DFT results

1. Ba$_7$Ca$_2$Cr$_2$Mn$_3$O$_{20}$ (001) [C2/m], O termination above a half layer of Ba and Cr: r²SCAN+U outward relaxation of surface O atoms relative to the slab center -0.10 Å
2. AgCr$_4$GaS$_8$ (110) [F$\bar{4}$3m], S (out of CrS) termination above Cr (out of CrS), S, AgGaCr$_2$S$_4$, S and CrS: r2SCAN outward relaxation of surface S atoms relative to the slab center -0.14 Å
3. TbCrTeO6 [P-31c], (0001) surface, ending in half a plane of Tb over 3 O: r²SCAN+U outward relaxation of surface Tb atoms relative to the slab center -1.32 Å
4. Ag$_2$BaS$_2$ (0001) [P$\bar{3}$m1], Ag termination above S: r2SCAN outward relaxation of surface Ag atoms relative to the slab center -0.31 Å
5. F$_3$K$_2$O$_2$V (001) [Pnma], K termination above F: r2SCAN outward relaxation of surface K atoms relative to the slab center -0.20 Å
6. B$_4$DyMo (100) [Pbam], B (out of DyMoB) termination above B, DyMoB (out of DyMoB$_2$) and B: r2SCAN outward relaxation of surface B atoms relative to the slab center -0.28 Å
7. Sc6FeSb2 [P-62m], (10-10) surface, ending in Sc over Sb: r2SCAN outward relaxation of surface Sc atoms relative to the slab center -0.23 Å
8. BaPt$_2$ (100) [Fd$\bar{3}$m], a half layer of Ba termination above 2 Pt: r2SCAN outward relaxation of surface Ba atoms relative to the slab center -0.04 Å
9. Ag$_3$F$_6$Mg (010) [P2$_1$/c], a half layer of F termination above a half layer of F, Ag, F, AgMg, F, Ag, 2 F, 2 F and Ag: r2SCAN outward relaxation of surface F atoms relative to the slab center -0.36 Å
10. cubic F$_6$FeKRb$_2$ (111), a half layer of K termination above Rb: r²SCAN+U outward relaxation of surface K atoms relative to the slab center 0.02 Å
11. CaSb$_2$Zn$_2$ (0001) [P$\bar{3}$m1], Zn termination above Sb: r²SCAN+rVV10 outward relaxation of surface Zn atoms relative to the slab center -0.39 Å
12. 1T-lithium titanium disulfide (10$\bar{1}$2), S termination above LiTi: r2SCAN outward relaxation of surface S atoms relative to the slab center 0.04 Å
13. SrCa2In2Ge [Cmcm], (010) surface, ending in Sr over 2 Ca: r2SCAN outward relaxation of surface Sr atoms relative to the slab center 0.06 Å
14. AsGa$_2$Sb (101) [I$\bar{4}$2d], a half layer of Ga termination above Sb: r²SCAN+rVV10 outward relaxation of surface Ga atoms relative to the slab center -1.03 Å
15. Ca$_2$HfMnO$_6$ (010) [P2$_1$/c], O termination above O and Ca: r²SCAN+U outward relaxation of surface O atoms relative to the slab center -0.25 Å
16. CuFeO$_3$SSr$_2$ (100) [P4/nmm], CuFeO3SSr2 termination above CuFeO3SSr2: r2SCAN outward relaxation of surface Cu atoms relative to the slab center -0.39 Å, outward relaxation of surface Fe atoms relative to the slab center -0.06 Å, outward relaxation of surface S atoms relative to the slab center 0.13 Å
17. BaCuSn$_2$ (110) [Cmcm], Ba termination above Sn: r2SCAN outward relaxation of surface Ba atoms relative to the slab center -0.11 Å
18. La3NiPd [C2/m], (100) surface, ending in La over Pd: r2SCAN outward relaxation of surface La atoms relative to the slab center -0.11 Å
19. CrF$_6$Na (101) [Pnma], F termination above 2 F and Na$_2$Cr: r²SCAN+U outward relaxation of surface F atoms relative to the slab center 0.15 Å
20. CdS$_2$Zn (110) [I$\bar{4}$2d], S termination above CdZn: r2SCAN outward relaxation of surface S atoms relative to the slab center 0.12 Å
21. PbU (001) [I4$_1$/amd], PbU termination above PbU: r2SCAN outward relaxation of surface U atoms relative to the slab center -0.10 Å, outward relaxation of surface Pb atoms relative to the slab center -0.06 Å
22. HfSnO4 [Cmmm], (100) surface, ending in O over HfSnO2: r2SCAN outward relaxation of surface O atoms relative to the slab center 0.00 Å
23. Al$_4$GeO$_8$ (001) [C2/m], O termination above Al: r2SCAN outward relaxation of surface O atoms relative to the slab center -0.10 Å
24. olivine-type CaYGaO4 [Pnma], (010) surface, ending in half a plane of Ca over O: r2SCAN outward relaxation of surface Ca atoms relative to the slab center -0.17 Å
25. Fe$_2$Ge$_2$Yb (001) [I4/mmm], a half layer of Yb termination above Ge: r2SCAN outward relaxation of surface Yb atoms relative to the slab center -0.27 Å
26. breyite (monocalcium silicate) [P$\bar{1}$], (100) surface plane, O (out of CaO) termination above O, Ca (out of CaO) and SiO: r2SCAN outward relaxation of surface O atoms relative to the slab center -0.14 Å
27. perovskite CaNbO$_3$ (100), 2 O termination above Ca: r2SCAN outward relaxation of surface O atoms relative to the slab center -0.26 Å
28. Tc2P3 [C2/m], (100) surface, ending in P over P and P: r2SCAN outward relaxation of surface P atoms relative to the slab center 0.15 Å
29. CaMg$_2$Rh (100) [Pnma], 2 Mg termination above Rh: r2SCAN outward relaxation of surface Mg atoms relative to the slab center -0.01 Å
30. rutile MnF2 [P42/mnm], (101) surface, ending in F over Mn: r²SCAN+U outward relaxation of surface F atoms relative to the slab center -0.14 Å
31. C$_8$H$_4$ClN$_2$OTl (001) [P2$_1$/c], a half layer of H termination above Cl: r²SCAN+rVV10 outward relaxation of surface H atoms relative to the slab center 0.04 Å
32. Ag$_2$CuTe$_4$V (100) [P$\bar{4}$2m], a half layer of Ag termination above 2 Te: r²SCAN+rVV10 outward relaxation of surface Ag atoms relative to the slab center -0.29 Å